Computed values

crystal & space group & system & theory & lowest Γ-point phonon frequency excluding acoustic modes (imaginary reported as negative) [cm-1] \\
\hline
RuCr₄ & #87 & +2% biaxial (001) strain at constant perpendicular cell length & HSE06 & 161.8 \\
HgZnO₂ & #15 & (001)-plane biaxial strain: -1.5% & r2SCAN & 41.91 \\